First-principles data

At the DFT-PBE level, the Hf3Sb(0001) surface (P6_3/mmc, No. 194) (thickness t = 7.7 Å) shows a workfunction of 4.03 eV. According to DFT-PBE, the (100) surface of TaNbC2 (C2/m) (15.7 Å film) has a workfunction of 3.62 eV. According to DFT-PBE, the Mn2SiGe(100) surface (P2_1, No. 4) (thickness t = 9.2 Å) has a workfunction of 4.29 eV. At the DFT-PBEsol level, the (11-20) surface of CoPdNi (P3m1) (5.2 Å film) shows a workfunction of 4.63 eV. At the DFT-PBE level, the (11-20) surface of AgCuAl3 (P3m1) (4.3 Å film) shows a workfunction of 4.39 eV. According to DFT-PBEsol, the rock-salt YBi(001) surface (Fm-3m, No. 225) (thickness t = 12.5 Å) has a workfunction of 4.09 eV. At the PBEsol+D3 level, the LiB2C4(010) surface (Amm2, No. 38) (thickness t = 7.9 Å) shows a workfunction of 5.75 eV. According to DFT-PBE, the Fe2GeSi(001) surface (P2_1, No. 4) (thickness t = 4.6 Å) has a workfunction of 4.47 eV. According to r2SCAN+rVV10, the LaMnAs(100) surface (P4/nmm, No. 129) (thickness t = 6.0 Å) (remark: doubtful) has a workfunction of 2.67 eV. At the DFT-PBE level, the CoPdSi2(001) surface (P2_1, No. 4) (thickness t = 14.0 Å) shows a workfunction of 4.83 eV. According to DFT-PBE, the (001) surface of MgCuAl2 (Cmcm) (3.5 Å film) has a workfunction of 4.07 eV. According to r2SCAN0, the InGaN2(11-20) surface (R-3m, No. 166) (thickness t = 4.7 Å) (remark: doubtful: the run may have ended in a false, metastable or unconverged electronic or spin state) has a workfunction of 4.67 eV. At the DFT-PBEsol level, the (11-20) surface of ScCu2N2Cl (P-6m2) (4.8 Å film) shows a workfunction of 4.72 eV. According to DFT-PBE, the (10-10) surface of In2AlP3 (P-3m1) (13.0 Å film) has a workfunction of 4.65 eV. At the DFT-r2SCAN level, the (010) surface of GdYGe2 (Amm2) (4.3 Å film) shows a workfunction of 3.64 eV. According to RPBE, the HfNi2Si2(100) surface (I4/mmm, No. 139) (thickness t = 5.6 Å) has a workfunction of 4.47 eV.